Calculated properties

When Zn<sub>2</sub>Pt<sub>2</sub>ScBa<sub>3</sub>O<sub>3</sub> in No. 129 (species: H2O O2) is calculated with r²SCAN, the energy liberated on incorporation of H<sub>2</sub>O is 3.88 eV per molecule, the H<sub>2</sub>O uptake by weight in the first reaction step is 1.0 %, the energy liberated on incorporation of O<sub>2</sub> is 9.51 eV per molecule and the O<sub>2</sub> uptake by weight in the first reaction step is 1.1 %. When corundum (aluminum(III) oxide) (species: H2O) is calculated with r²SCAN, the energy liberated on incorporation of H<sub>2</sub>O is 0.95 eV per molecule and the H<sub>2</sub>O uptake by weight in the first reaction step is 17.7 %.